crystal	case	method	remark	result
monoclinic scandium tantalate (010) covered by rhombohedral MgPdF6 (01-12)	-	r2SCAN+rVV10	-	separation work 0.86 J m⁻²; minimum interfacial distance 2.11 angstrom; interfacial dipole energy 1.48 eV
P63/m PrBr3(10-11) on I4/mmm Ba2SnO4(001)	-	r2SCAN+rVV10 with HSE06 band edges	4f levels left out	VBO (PrBr3 relative to Ba2SnO4) -2.43 eV; CBO (PrBr3 relative to Ba2SnO4) -2.54 eV
lithium on top of gallium nitride (10-10)	-	r2SCAN with HSE06 band edges	this method failed its lab check	n-type Schottky barrier 0.91 eV; p-type Schottky barrier 2.25 eV
gallium replacing germanium at the interface between Y3Ge5(0001) and Ge(111)	1.2×10¹⁴ per cm²	DFT-r2SCAN	an idealized interface; this method failed its lab check	site energy w.r.t. the main interface site (substitutional, bulk-like Ge) 0.49 eV; energy for Ge-site substitution in the sixth atomic plane of Ge with respect to the main interfacial site 0.34 eV; energy at the substitutional site in the third Ge atomic layer relative to the main interface site 0.12 eV; relative energy (Ge site in the 2nd Ge atomic layer vs. main interface site) 0.00 eV; energy on the substitutional site in the first atomic layer of Ge relative to the main interface site 0.39 eV; substitutional impurity energy on the germanium site in the second atomic plane of Y3Ge5, referenced to the principal interface site 0.50 eV
Fm-3m TaC(100) on I-42m Zr3GeO8(001)	-	r2SCAN+rVV10 with HSE06 band edges	this method failed a lab check: a barrier's change between two metals on one substrate	n-type Schottky barrier 1.35 eV; p-type Schottky barrier 4.37 eV
Ni(001) on SrO(001) (rock salt structure)	-	r2SCAN+rVV10	this method failed a lab check: a work of adhesion's change between two substrates	ideal work of separation (W_sep) 1.28 J m⁻²; work of adhesion (limited to the metal's work of cohesion) 1.28 J m⁻²; equilibrium wetting angle θeq 124 degrees
zircon-type zirconium silicate (100) covered by cubic niobium monoxide (110)	-	r2SCAN+rVV10 with HSE06 band edges	this method failed a lab check: a barrier's change between two metals on one substrate	n-type Schottky barrier 1.59 eV; p-type Schottky barrier 4.90 eV
Fm-3m TiC(100) on P63/mmc Sc2O2S(0001)	-	r2SCAN+rVV10	-	minimum interfacial distance 2.00 angstrom; interfacial dipole energy -0.10 eV